First-principles data

Calculations on Mn$_3$FeGe$_4$ in R3 (double counting: fixed, bands: pbesol, kelvin: 600) with PBEsol+DMFT at 600 K with a fixed double counting, paramagnetic yield an energy gap from paramagnetic DMFT of 0.0 eV, a mass enhancement m*/m from DFT+DMFT of 3.69, a Sommerfeld coefficient γ per formula unit from DMFT of 108.3 mJ/(mol K²), a largest long-lived local moment of the paramagnet along a single axis from dynamical mean-field theory of 1.91 Bohr magnetons and a max. local √⟨m_z²⟩ (DMFT) of 2.62 Bohr magnetons.
Calculations on the (2 1 3) EuAgF$_4$ surface in I4$_1$/amd with r²SCAN yield an E$_{surf}$ of 0.52 J/m².